| Compound | Symmetry | System | Theory | Remark | Conduction-band effective mass [m0] |
|---|---|---|---|---|---|
| rhombohedral YOI | No. 166 | +1.2% isotropic strain within the (0001) plane | rev-vdW-DF2 | - | 1.28 |
| triclinic Co8P8Te5Se3 | No. 1 | -3% isotropic strain within the (001) plane | PBEsol | - | 1.58 |
| orthorhombic In3Ga5P5As3 | No. 25 | - | MVS | - | 0.31 |
| monoclinic InSH | No. 6 | [001] axis strained uniaxially by +2% | r²SCAN+D4 | - | 0.32 |
| spinel ZnGa2O4 | - | - | HSE06 | - | 0.27 |
| Pb4ZnS5 | R-3m | - | r²SCAN | - | 0.28 |
| monoclinic C4H4Cl2HgN2O | No. 14 | P = 4.5 GPa | r²SCAN+D3(BJ) | - | 1.53 |
| monoclinic Ga7P2As3Sb2 | No. 8 | P = 2 GPa | PBEsol | doubtful: the gap is so narrow that the bands may be inverted | 0.04 |